Calculated properties

Compound  Symmetry  System  Method  Remark  ΔHf [eV/atom]
LaAgAl  Pnma  -  DFT-r2SCAN  -  -0.40
Hf3Te2  I4/mmm  -  r2SCAN+rVV10  -  -0.71
Mn₀.₇₃₃Ga₀.₂₆₇Ni  Pm-3m, cubic  randomly substituted solid solution  DFT-r2SCAN  The cell didn't keep the structure that is given, since it was strained by 5%, so its values are those of a distorted form  -0.32
Ba₃Nb₁.₅As₀.₅O₈  R-3m, rhombohedral  randomly substituted solid solution  DFT-r2SCAN  -  -3.00
GaN₀.₉₆₄As₀.₀₃₆  P6₃mc, hexagonal  randomly substituted solid solution  DFT-r2SCAN  -  -0.60
Be₀.₉₆₇Ag₀.₀₃₃Se  F-43m, cubic  randomly substituted solid solution  DFT-r2SCAN  Its Ag was calculated without spin, though such an ion may have a moment. In our three tests the state with spin was the lower, so these values may be a wrong state's  -0.89
bismuth tin oxide Bi₁₂SnO₂₀  I23, cubic  -  DFT-r2SCAN  -  -1.33
Pb3SnTe4  P4/mmm  -  r2SCAN+rVV10  -  -0.43